Calculated properties

According to rev-vdW-DF2, a 4-atom Cu cluster on a free monolayer of MoS2, with one top S in 16 missing (lowest form found, unreacted with the surface) (remark: the same calculation in r2SCAN+rVV10 missed its lab check; each separated part has a vacancy of its own) has an energy per atom to break the cluster up completely into isolated adatoms on the surface of -0.23 eV, an energy cost of splitting off one atom as an isolated adatom of -0.02 eV and a fragmentation energy, N → 2 + 2 atoms, both fragments adsorbed of 1.04 eV. At the DFT (r2SCAN) level, substitutional N at the O site in a-InGaZnO with In:Ga:Zn = 1:2:1 (O site with bonds to Ga (1.82, 1.90 Å) and In (2.20 Å) before defect formation, ε_F at the CBM, μ = ½E(N₂) and ½E(O₂)) (remark: a learned potential made the glass; not checked against measurements, and a related check on crystals missed; a single hole may be bound too weakly; one site in one model) shows a formation energy of the defect in the 0 charge state of 4.63 eV. According to ωB97X-D3(BJ), gaseous Zr(OEt)2⁺ (doublet, cation of: diethoxozirconium) has a zero-point energy correction of 3.860 eV. According to PBE0-D3(BJ)//ωB97X-D3(BJ), the gas-phase dissociative electron attachment e⁻ + LuCl2 → LuCl + Cl⁻ (remark: not checked against measurements) has a thermochemical reaction threshold ΔE(0 K) of 1.03 eV. At the DFT (r2SCAN) level, a Ga atom (bonded to 4 O; 3.47 Å from the defect) at an O vacancy holding one H (charge +1; as H on metal; the missing O was bonded to 2 Ga and 1 Zn; nearest metals Ga at 1.9 Å, Zn at 2.7 Å, Ga at 3.1 Å, Zn at 3.2 Å and Ga at 3.3 Å) in a-InGaZnO₄ at a low density of 5.24 g/cm³ (remark: such values missed their lab check; a learned potential made the glass; the sign means little, as η is near 1) shows a ⁷¹Ga quadrupole coupling constant (C_Q) of -20.5 MHz and an asymmetry parameter of the nuclear quadrupole interaction of 0.92. At the HSE06-D3(BJ)//r2SCAN+rVV10 level, the reaction Hf(tfac)3* + Htfac(g) → Hf(tfac)4* + H* (on O) (tfac = trifluoroacetylacetonate) at a top Hf atom (originally bonded to 6 O) on clean (1̄11) facet of m-HfO₂ (1.31 nm² surface cell) (remark: not checked against measurements; a state may be metastable; crowded by its periodic images) shows a ligand uptake energy (negative = exothermic) of -1.72 eV. At the LC-ωPBE-D3(BJ)/SMD//B3LYP-D4 with no outer waters level, the ligand-exchange equilibrium [In(H₂O)₆]³⁺ + C₅H₇O₂⁻ ⇄ [In(C₅H₇O₂)(H₂O)₄]²⁺ + 2 H₂O in aqueous medium (ligand, in any protonation state: acetylacetonate) (remark: the same calculation in ωB97M-V/SMD missed its lab check; the method's mean absolute error on like measurements is 8.8 log units; a structure keeps a stray imaginary mode) shows a log₁₀ K_bind (25 °C) of 20.9. At the DFT (r2SCAN) level, an O atom (bonded to 3 Ga; 2.12 Å from the defect) at an O vacancy (charge +2; the missing O was bonded to 2 Ga and 1 Zn; nearest metals Ga at 2.0 Å, Zn at 2.4 Å, Ga at 2.9 Å, Ga at 3.0 Å and Ga at 3.1 Å) in amorphous ternary oxide containing gallium and zinc in a mole ratio of 5 to 1 (remark: not checked against measurements; a learned potential made the glass; includes a lasting rearrangement of the glass; without the cell's charged background, about 0.2 eV higher per unit of positive charge; with the core hole its sign may differ) shows an O 1s binding energy shift in the initial-state approximation, relative to the O mean in the pristine film of 0.56 eV and an O 1s binding energy shift in the initial-state approximation, relative to the same atom without the defect of 0.45 eV. According to hybrid DFT (HSE06), oxygen vacancy near the a-HfO₂/a-InGaZn₄O₇ interface (3.1 Å from interface 2 in a-HfO₂, coordinated by 3 Hf and 1 Zn) (remark: one site in one model) has a total spin magnetic moment (q = +2) of 0.00 μB and a shortest Zn–Hf separation across the vacancy, charge state +2 of 3.24 Å. At the transition-state theory on PBE0-D3(BJ) level, the gas-phase reaction SiMe3(NMe2) + NH3 → SiMe2(NH2)(NMe2) + CH4 (remark: not checked against measurements; the barrier from the reactants' complex may be much higher) shows a lg(k′/s⁻¹) at 200 °C and 100 Pa coreactant partial pressure, pseudo-first-order of -20.4, a lg(k′/s⁻¹) at 300 °C and 100 Pa coreactant partial pressure, pseudo-first-order of -16.5 and a lg(k′/s⁻¹) at 400 °C and 100 Pa coreactant partial pressure, pseudo-first-order of -13.7. At the transition-state theory on RPBE with r2SCAN+rVV10's prefactor level, one adsorbed C atom on the bare (100) surface of TiC (remark: the same calculation in r2SCAN+rVV10 missed its lab check on barriers) shows an adatom hop rate per path along the easy diffusion direction at 25 °C of 1.3e-07 s⁻¹, an adatom hop rate per path along the easy diffusion direction at 100 °C of 0.0015 s⁻¹, an adatom hop rate per path along the easy diffusion direction at 250 °C of 69 s⁻¹ and an adatom hop rate per path along the easy diffusion direction at 400 °C of 28000 s⁻¹. According to RPBE//rev-vdW-DF2, CCCCC* dissociation into CCCC* and C* on the Co/Si-terminated CoSi(100) surface (remark: not checked against measurements; the surface itself rearranges) has a reaction energy at infinite separation of the adsorbed species of 0.80 eV. At the DFT (PBEsol) level, a 5-atom Al cluster on monolayer WSe2 (unreacted with the surface) (remark: the same calculation in r2SCAN+rVV10 missed its lab check) shows an energy of the heaped or upright form less the flat-lying form of -0.33 eV. According to transition-state theory on ωB97M-V//r2SCAN+rVV10, the reaction O-H* + AlMe2(OiPr) → O-AlMe(OiPr)* + CH4 (AlMe2(OiPr) = isopropoxodimethylaluminium) at a full inhibitor layer of (dimethylamino)trimethylsilane (bound by SiMe3(NMe2) + H* → SiC3H9* + C2H7N; 2.7 per nm²) on amorphous Al₂O₃ surface bearing 7.2 OH groups per nm² (1.11 nm² slab cell, gas phase at 10 Pa) (remark: not checked against measurements; one patch of a glass that a learned potential made; the slab has a lower form; with estimated vibrations) has a base-10 logarithm of the unimolecular rate constant from the adsorbed state in s⁻¹ at 250 °C of 1.0. According to DLPNO-CCSD(T)/CBS//B3LYP-D4 plus ωB97M-V/SMD solvation, the aqueous B(OH)₂-NHSiH₃ + OH⁻ reaction (B–N cleavage, SiBN cluster model) (3 added explicit waters, c(etchant) = 1 mol/L, along the associative path) (remark: this method missed its lab check; the change with temperature is unreliable) has a log10 of the pseudo-first-order Eyring rate constant per bond in s⁻¹ at 80 °C and 1 mol/L etchant of 1.8. At the PBE0-D3(BJ) level, the gas-phase reaction InF3(NH2Me) → InF3 + MeNH2 (remark: this method missed its lab check) shows a bond strength as the dissociation enthalpy at T = 298 K of 148.6 kJ/mol and a reaction entropy at a temperature of 298 K and a pressure of 1 bar of 138 J/(mol K). At the harmonic transition-state theory on r2SCAN+rVV10//rev-vdW-DF2 level, the elementary step *SiH₃Cl → *SiH₂Cl + *H on tetragonal-phase MoSi₂(110) with mixed Mo/Si termination (remark: the same calculation in rev-vdW-DF2 missed its lab check on barriers; it probably has a faster way to split) shows a log10 k_fwd (s⁻¹) at 200 °C of 12.5, a log10 k_fwd (s⁻¹) at 300 °C of 12.7, a log10 k_fwd (s⁻¹) at 400 °C of 12.8, a base-10 logarithm of the per-site reverse rate constant in s⁻¹ at 300 °C and unit coverages of 13.0 and a base-10 logarithm of the reactive sticking coefficient at 300 °C of 0.0. At the scalar-relativistic MP2 level, the Nb + Xe system (two neutral atoms in free space) (ΔE = E_pair − ΣE_atom, lowest electronic state identified) (remark: not checked against measurements) shows an interaction potential at an internuclear distance of 1.4 Å of 61.63 eV, an interaction potential at an internuclear distance of 1.5 Å of 42.25 eV, an interaction potential at an internuclear distance of 1.6 Å of 28.92 eV, an interaction potential at an internuclear distance of 1.8 Å of 13.46 eV, an interaction potential at an internuclear distance of 2 Å of 5.929 eV and an interaction potential at an internuclear distance of 2.2 Å of 2.393 eV. At the r2SCAN+rVV10 level, hexagonal wurtzite AlN with a cation-site Si fraction of 4.17% and an anion-site C fraction of 4.17% (cell and ions relaxed to zero stress, single Al₄₆Si₂C₂N₄₆ SQS cell) shows an effective coordination number of Al of 4.0, an average length of bonds to Al of 1.893 Å, an effective coordination number of Si of 4.0, an average length of bonds to Si of 1.798 Å, an effective coordination number of N of 4.0 and an average length of bonds to N of 1.888 Å. According to HSE06-D3(BJ)//r2SCAN+rVV10, the reaction GeH2* → GeH* + H* (decomposition of an adsorbed fragment; the group's H moves to a surface Si atom that is two bonds from its site) bridging the two atoms of one dimer (Si and Si) on otherwise uncovered silicon (001) surface with 2×1 periodicity (2.36 nm² surface cell) (remark: not checked against measurements; the path was followed in a higher electronic state) has a reaction energy (ΔE_rxn) of -0.27 eV. At the r2SCAN+rVV10//rev-vdW-DF2 level, Mg(C₅H₅)₂ in the solid state (molecular crystal, SG P21/c, 2 f.u./primitive cell, hypothetical packing modeled on the Fe analog) (remark: the same calculation in rev-vdW-DF2 missed its lab check on differences between like compounds; melting and decomposition are ignored; a very soft mode may overstate the entropy and pressure) shows a decimal logarithm of the saturated vapour pressure in Pa at 0 °C of -1.0, a decimal logarithm of the saturated vapour pressure in Pa at 25 °C of 0.3, a decimal logarithm of the saturated vapour pressure in Pa at 50 °C of 1.3, a decimal logarithm of the saturated vapour pressure in Pa at 100 °C of 3.1 and a sublimation point at 1 Torr of 344 K. At the r2SCAN+rVV10 + transition-state theory with a kT/h prefactor level, Si dangling bond back-bonded to two Si and one O near the SiO₂/Si(001) interface (1.2 Å into the Si from interface 1, total charge 0, reaction: Si-H + H2O → Si-OH + H2) (remark: one path at one site in one model; not checked against measurements) shows a common logarithm of the forward rate coefficient in s⁻¹, with zero-point correction, at 125 °C of -1.3 and a common logarithm of the forward rate coefficient in s⁻¹, with zero-point correction, at 400 °C of 4.8. According to r2SCAN + Landauer transport, ruthenium impurity at the Σ5 (310)[001] symmetric tilt boundary in fcc copper (on Cu sites, solute coverage 4.95 atoms/nm²) (remark: this method missed its lab check on pure metals' clean boundaries; what a magnetic solute adds depends strongly on the functional; the functionals differ on the solute's moment; may not be converged) has an additional specific resistance due to the solute of 0.465 fΩ m², a RA of 0.617 fΩ m², an average electron reflection coefficient of 41.4 % and an area-normalized Landauer conductance of 0.6703 ×10¹⁵ S/m². At the ωB97M-V/SMD//B3LYP-D4 with 12 explicit outer waters plus a DLPNO-CCSD(T) correction found without them level, the formation of [In(H₃SiO₄)(H₂O)₅]²⁺ from [In(H₂O)₆]³⁺ and H₃SiO₄⁻ in aqueous solution with release of H₂O (ligand, in any protonation state: silicate) (remark: the same calculation in ωB97M-V/SMD missed its lab check; the method's mean absolute error on like measurements is 2.3 log units) shows a log₁₀ K_bind (25 °C) of 7.0.